Simulation summary

aqueous-phase process H$_{3}$PO$_{4}$ + InCl$_{2}$(NH$_{2}$)(H$_{2}$O) → NH$_{3}$ + P(O)(OH)$_{2}$(OInCl$_{2}$(H$_{2}$O)), 1 M undissociated species in pure water, implicit solvent only
functional: LC-ωPBE-D3(BJ)/SMD//B3LYP-D4
remark: checked against only a few measurements
Gibbs free energy of reaction at 25 °C: 5.4 kJ/mol

aqueous reaction H2O2 + H10Si5 (SMILES [SiH2]1[SiH2][SiH2][SiH2][SiH2]1) → H2O + H10OSi5 (SMILES O1[SiH2][SiH2][SiH2][SiH2][SiH2]1), 1 M undissociated species in pure water, implicit solvent only
functional: LC-ωPBE-D3(BJ)/SMD//B3LYP-D4
remark: checked against only a few measurements
Gibbs free energy of reaction at 25 °C: -477.9 kJ/mol

reaction CH$_{3}$C(O)OOH + Si(OH)$_{3}$(CH$_{2}$SiH$_{3}$) → CH$_{3}$COOH + Si(OH)$_{3}$(OCH$_{2}$SiH$_{3}$) in aqueous solution, 1 M undissociated species in pure water, implicit solvent only
functional: PBE0-D3(BJ)/SMD//B3LYP-D4
remark: checked against only a few measurements
Gibbs free energy of reaction at 25 °C: -300.4 kJ/mol

the aqueous reaction H8F2O5Si5 (SMILES F[Si]1(F)O[SiH2]O[SiH2]O[SiH2]O[SiH2]O1) + H3PO4 → SiF2(OP(O)(OH)2)(OSiH2OSiH2OSiH2OSiH2OH), undissociated molecules at 1 mol/L in pure water, no explicit solvent
functional: ωB97M-V/SMD//B3LYP-D4
remark: checked against only a few measurements
Gibbs free energy of reaction at 25 °C: 40.5 kJ/mol
ΔE$_{rxn}$ (electronic): -17.0 kJ/mol

solution reaction HF + P(O)(OH)$_{2}$(OP(O)(OH)$_{2}$) → P(O)F(OH)$_{2}$ + H$_{3}$PO$_{4}$ (solvent: water), 1 M undissociated species in pure water, implicit solvent only
functional: PBE0-D3(BJ)/SMD//B3LYP-D4
remark: checked against only a few measurements; the continuum hydrates HF too weakly
Gibbs free energy of reaction at 25 °C: -32.7 kJ/mol

aqueous reaction HF + H14OSi9 (SMILES O[Si]12[SiH2][SiH]3[SiH2][SiH]([SiH2][SiH]1[SiH2]3)[SiH2]2) → H15FOSi9 (SMILES O[Si]1(F)[SiH2][SiH]2[SiH2][SiH]([SiH3])[SiH2][SiH]1[SiH2]2), 1 M undissociated species in pure water, implicit solvent only
functional: r²SCAN-D4/SMD//B3LYP-D4
remark: checked against only a few measurements; the continuum hydrates HF too weakly
Gibbs free energy of reaction at 25 °C: -100.0 kJ/mol

reaction H$_{2}$O$_{2}$ + SiH(SiH$_{3}$)(OSiH$_{3}$)$_{2}$ → H$_{2}$O + Si(OH)(SiH$_{3}$)(OSiH$_{3}$)$_{2}$ in aqueous solution, 1 M undissociated species in pure water, implicit solvent only
functional: ωB97M-V/C-PCM//B3LYP-D4
remark: checked against only a few measurements
Gibbs free energy of reaction at 25 °C: -446.5 kJ/mol

reaction H$_{2}$O + Y(OH)$_{2}$(OSi(OH)$_{3}$)(H$_{2}$O) → Si(OH)$_{4}$ + Y(OH)$_{3}$(H$_{2}$O) in water, 1 M undissociated species in pure water, implicit solvent only
functional: LC-ωPBE-D3(BJ)/SMD//B3LYP-D4
remark: checked against only a few measurements
Gibbs free energy of reaction at 25 °C: 27.3 kJ/mol

aqueous reaction HOOCCOOH + Sn(OH)3(OGa(OH)2(H2O)) → Ga(OH)2(OC(O)(C(O)(OH)))(H2O) + Sn(OH)4, 1 M undissociated species in pure water, implicit solvent only
functional: ωB97M-V/SMD//B3LYP-D4
remark: checked against only a few measurements
Gibbs free energy of reaction at 25 °C: -25.9 kJ/mol
ΔE$_{rxn}$ (electronic): -14.3 kJ/mol

solution reaction HF + SiF$_{3}$(N(SiH$_{3}$)$_{2}$) → SiF$_{4}$ + SiH$_{3}$(NHSiH$_{3}$) (solvent: water), 1 M undissociated species in pure water, implicit solvent only
functional: PBE0-D3(BJ)/SMD//B3LYP-D4
remark: checked against only a few measurements; the continuum hydrates HF too weakly
Gibbs free energy of reaction at 25 °C: -47.3 kJ/mol

reaction H$_{2}$O$_{2}$ + SiH(SiH$_{3}$)$_{3}$ → Si(OOH)(SiH$_{3}$)$_{3}$ + H$_{2}$ in aqueous solution, 1 M undissociated species in pure water, implicit solvent only
functional: r²SCAN-D4/SMD//B3LYP-D4
remark: checked against only a few measurements
Gibbs free energy of reaction at 25 °C: -27.2 kJ/mol

reaction H$_{2}$O$_{2}$ + GeHF$_{2}$(SiH$_{3}$) → H$_{2}$O + GeF$_{2}$(OH)(SiH$_{3}$) in aqueous solution, 1 M undissociated species in pure water, implicit solvent only
functional: ωB97M-V/C-PCM//B3LYP-D4
remark: checked against only a few measurements
Gibbs free energy of reaction at 25 °C: -379.2 kJ/mol

the aqueous reaction CH3C(O)OOH + H16OSi10 (SMILES O[SiH]1[SiH]2[SiH2][SiH]3[SiH2][SiH]([SiH2]2)[SiH2][SiH]1[SiH2]3) → CH3COOH + H16O2Si10 (SMILES O[SiH]1O[SiH]2[SiH2][SiH]3[SiH2][SiH]([SiH2]2)[SiH2][SiH]1[SiH2]3), undissociated molecules at 1 mol/L in pure water, no explicit solvent
functional: ωB97M-V/SMD//B3LYP-D4
remark: checked against only a few measurements
Gibbs free energy of reaction at 25 °C: -502.6 kJ/mol
ΔE$_{rxn}$ (electronic): -510.3 kJ/mol

reaction H$_{2}$O$_{2}$ + GeH(OH)(GeH$_{3}$)$_{2}$ → H$_{2}$O + Ge(OH)$_{2}$(GeH$_{3}$)$_{2}$ in aqueous solution, 1 M undissociated species in pure water, implicit solvent only
functional: r²SCAN-D4/SMD//B3LYP-D4
remark: checked against only a few measurements
Gibbs free energy of reaction at 25 °C: -372.4 kJ/mol

reaction Si(NH$_{2}$)$_{3}$(OSiF$_{3}$) + H$_{2}$O → Si(OH)(NH$_{2}$)$_{3}$ + SiF$_{3}$(OH) in aqueous solution, 1 M undissociated species in pure water, implicit solvent only
functional: LC-ωPBE-D3(BJ)/SMD//B3LYP-D4
remark: checked against only a few measurements
Gibbs free energy of reaction at 25 °C: 12.5 kJ/mol

reaction H$_{2}$O$_{2}$ + Zn(OH)(OIn(OH)$_{2}$(H$_{2}$O))(H$_{2}$O)$_{2}$ → Zn(OH)(OOH)(H$_{2}$O)$_{2}$ + In(OH)$_{3}$(H$_{2}$O) in water, 1 M undissociated species in pure water, implicit solvent only
functional: ωB97M-V/SMD//B3LYP-D4
remark: checked against only a few measurements
Gibbs free energy of reaction at 25 °C: 61.5 kJ/mol
ΔE$_{rxn}$ (electronic): 84.8 kJ/mol